DFT results

According to r2SCAN+rVV10 shifted to the HSE06 gap, C₃₀H₃₄N₈O₈ (space group P-1, no. 2) has a long-wavelength index of refraction of 1.80, a high-frequency dielectric constant of 3.23, a n(589 nm) of 1.88, a birefringence in the long-wavelength limit of 0.524, a birefringence at 589 nm of 0.665 and an Abbe coefficient of 11.

According to r2SCAN+rVV10, Y5GaSe5 (space group C2/m) has an elastic modulus c46 of -0.4 GPa.